DFT results

Compound & Case & Functional & Remark & log10 of the equilibrium fractional coverage by the intact molecule at 400 °C, ignoring reactions \\
\hline
amorphous SiO2 with 4.1×10¹⁴ OH/cm² & MoO2Cl2 adsorbed on a full inhibitor layer of butyl(dimethylamino)dimethylsilane (bound by SiMe2(nBu)(NMe2) + H* → SiC6H15* + C2H7N; 2.1 per nm²), less one molecule per cell,, 1.45 nm² periodic slab, gas held at 10 Pa & transition-state theory on ωB97M-V//r²SCAN+rVV10 & not checked against measurements; one patch of a glass that a learned potential made; the slab has a lower form; with estimated vibrations & -8.3 \\